First-principles data

bare Mo(110) slab, surface Mo atom (bonded to 10 Mo, and to Cl and B of the adsorbate; 0.1 Å above the adsorbate-free surface's top heavy atom; one of 3 alike) beside intact adsorbed BCl3, coverage 0.89 per nm² by RPBE ΔSCF on r2SCAN+rVV10 geometries (remark: its lab check passed, but had no case like this; at best metastable, as a reacted form is lower) => Mo 3d5/2 core-level binding energy (CLBE, Fermi-level reference, aligned to one measured peak) 227.84 eV, Mo 3d5/2 relative binding energy (substrate line set to zero) -0.05 eV